Within optB88-vdW, C1 N2 Nb2 Ti1 (Amm2, #38) is found to have a density of states within about 0.2 eV of the Fermi level of 0.694 states/eV per atom.

TaNbAu8 (Cmmm) was studied in HSE06, where its density of states within about 0.2 eV of the Fermi level equals 0.353 states/eV per atom.

magnesium silicide (Mg3Si2) (P4/mbm, #127) was studied in LDA, where its density of states within about 0.2 eV of the Fermi level equals 0.273 states/eV per atom.

titanium molybdenum carbide (Ti2Mo2C3) (C2/m, #12) (keeping the Ti2Cr2C3 lattice) was studied in HISS, where its density of states within about 0.2 eV of the Fermi level equals 0.252 states/eV per atom.

Al2 Bi2 In1 P1 (P3m1, #156) (keeping the InAl2PSb2 lattice) was studied in MGGAC, where its density of states within about 0.2 eV of the Fermi level equals 0.036 states/eV per atom.

Sc2AsS (P63/mmc) was studied in rev-vdW-DF2, where its density of states within about 0.2 eV of the Fermi level equals 0.468 states/eV per atom.

intermetallic Hf3CuZn2 (P4/mmm, #123) was studied in PBEsol, where its density of states within about 0.2 eV of the Fermi level equals 0.876 states/eV per atom.

Within r2SCAN+D3(BJ), intermetallic V3Cu2 (I4/mmm, #139) is found to have a density of states within about 0.2 eV of the Fermi level of 0.685 states/eV per atom.

Within LDA, intermetallic ZrPtGa (P6_3/mmc, #194) (uniaxial [11-20] strain of +0.75%) is found to have a density of states within about 0.2 eV of the Fermi level of 0.506 states/eV per atom, an energy relative to the unstrained cell of 0.695 meV/atom and a uniaxial stress, positive in tension of 1.596 GPa.

intermetallic ZrRhPdAg (Pmmm, #47) was studied in HSE06, where its density of states within about 0.2 eV of the Fermi level equals 0.152 states/eV per atom and its mean Fermi velocity equals 4.996 10⁵ m/s.

Within LAK, Sn3Si5 (R3m) is found to have a density of states within about 0.2 eV of the Fermi level of 0.137 states/eV per atom.

intermetallic CoNi2Ga3 (P4/mmm, #123) was studied in LDA, where its density of states within about 0.2 eV of the Fermi level equals 0.552 states/eV per atom.

Within r2SCAN+rVV10, intermetallic Ni4AgAl5 (P4/mmm, #123) is found to have a density of states within about 0.2 eV of the Fermi level of 0.352 states/eV per atom.

titanium vanadium aluminum carbide (Ti3VAl2C2) (P3m1, #156) was studied in r²SCAN, where its density of states within about 0.2 eV of the Fermi level equals 0.408 states/eV per atom.

As1 Cu1 Se1 Si1 (R3m, #160) (keeping the CuSiAsS lattice) was studied in HLE17, where its density of states within about 0.2 eV of the Fermi level equals 0.023 states/eV per atom.

copper hafnium arsenide (Cu2HfAs2) (P-3m1, #164) was studied in r²SCAN, where its density of states within about 0.2 eV of the Fermi level equals 0.124 states/eV per atom.